An unsupported nanowire of diameter 2.53 nm with its axis along [100], made of cubic Al-Sc compound Al3Sc in Pm-3m (longitudinal transport at 300 K, one 120-atom Al90Sc30 unit per period, from projections onto atom-centered spheres) was studied in DFT-r2SCAN, where its G_undercoordinated/G_total (ballistic) equals 43.0 %. Within DFT-r2SCAN, a self-supporting film (orientation (110), thickness 4.94 nm) of cubic W in Im-3m (22-layer slab at 300 K, current in the [1-1-1] direction, from site projections within atomic spheres) is found to have a proportion of the total ballistic conductance G_bal in atomic plane 1, counting from the top of 8.6 %, a proportion of the total ballistic conductance G_bal in atomic plane 2, counting from the top of 4.1 %, a proportion of the total ballistic conductance G_bal in atomic plane 3, counting from the top of 4.4 %, a proportion of the total ballistic conductance G_bal in atomic plane 4, counting from the top of 4.0 %, a proportion of the total ballistic conductance G_bal in atomic plane 5, counting from the top of 4.0 % and a proportion of the total ballistic conductance G_bal in atomic plane 6, counting from the top of 4.0 %. An unsupported nanowire of diameter 1.52 nm with its axis along [111], made of cubic Ir in Fm-3m (85 atoms per unit cell, T = 300 K, transport along the wire axis, projected onto atomic spheres) was studied in DFT-r2SCAN, where its G_undercoordinated/G_total (ballistic) equals 66.0 %. An unsupported nanowire of diameter 0.77 nm with its axis along [110], made of tetragonal Ru-Al compound Ru2Al3 in I4/mmm (longitudinal transport at 300 K, one 15-atom Al9Ru6 unit per period, from projections onto atom-centered spheres) was studied in DFT-r2SCAN, where its G_undercoordinated/G_total (ballistic) equals 99.0 %. A self-supporting film (orientation (100), thickness 4.88 nm) of cubic Pt-Al compound PtAl in P2_13 (40-atomic-layer slab, Al/Pt termination on both sides, each cleaved 0.92 Å above the next Al/Pt layer, in-plane current along the more conductive <100> direction at 300 K, from atomic-sphere projections) was studied in DFT-r2SCAN, where its layer-resolved ballistic conductance fraction (layer 37 from the top, mixed Al–Pt plane) equals 3.7 %, its layer-resolved ballistic conductance fraction (layer 38 from the top, mixed Al–Pt plane) equals 3.5 %, its layer-resolved ballistic conductance fraction (layer 39 from the top, mixed Al–Pt plane) equals 5.7 % and its layer-resolved ballistic conductance fraction (layer 40 from the top, mixed Al–Pt plane) equals 5.3 %. A self-supporting film (orientation (0001), thickness 3.96 nm) of hexagonal Co in P6_3/mmc (20-layer slab at 300 K, current in the [11-20] direction, from site projections within atomic spheres) was studied in DFT-PBEsol, where its proportion of the total ballistic conductance G_bal in atomic plane 7, counting from the top equals 5.0 %, its proportion of the total ballistic conductance G_bal in atomic plane 8, counting from the top equals 5.0 %, its proportion of the total ballistic conductance G_bal in atomic plane 9, counting from the top equals 5.0 % and its proportion of the total ballistic conductance G_bal in atomic plane 10, counting from the top equals 5.0 %. A free-standing 3.11 nm thick (110) film of CuAl2 in I4/mcm (29 atomic layers, both faces Al-terminated and cut 1.35 Å above the next Al layer, with 4.9 O atoms/nm² adsorbed in an ordered layer on the top face, 300 K, current along [001], by projection on atomic spheres) was studied in DFT-r2SCAN, where its relative contribution of adsorbed oxygen to the ballistic conductance equals 0.7 %, its proportion of the total ballistic conductance G_bal in atomic plane 1 from the top (a plane of aluminum) equals 2.0 %, its proportion of the total ballistic conductance G_bal in atomic plane 2 from the top (a plane of aluminum) equals 0.9 %, its proportion of the total ballistic conductance G_bal in atomic plane 3 from the top (a plane of copper) equals 6.9 %, its proportion of the total ballistic conductance G_bal in atomic plane 4 from the top (a plane of aluminum) equals 1.6 % and its proportion of the total ballistic conductance G_bal in atomic plane 5 from the top (a plane of aluminum) equals 3.1 %. Within DFT-r2SCAN, a self-supporting film (orientation (111), thickness 0.78 nm) of cubic Ru-Al compound RuAl in Pm-3m (9-atomic-layer slab, Al termination on both surfaces, ordered H overlayer adsorbed on the upper one at a coverage of 6.5 atoms/nm², 300 K, current ∥ [10-1], atomic-sphere projection) is found to have a proportion of the total ballistic conductance G_bal in atomic plane 7 from the top (a plane of aluminum) of 1.0 %.